DFT results

Q: What does band alignment (HSE06, as a correction to r²SCAN+rVV10) give for the (110) surface of Rb2SnO2S (Cmcm) (remark: about 0.6 eV less on a face of like energy)?
A: The limiting barrier from silicon by HSE06 is -1.22 eV and the barrier for holes from silicon by HSE06 at the most stable face is -1.22 eV.

Q: What does band alignment (HSE06, as a correction to r²SCAN+rVV10) give for the (10-11) GaSiO3 surface (P-31m, no. 162) (remark: about 0.7 eV less on a face of like energy)?
A: The limiting barrier from silicon by HSE06 is 2.12 eV and the barrier for holes from silicon by HSE06 at the most stable face is 2.12 eV.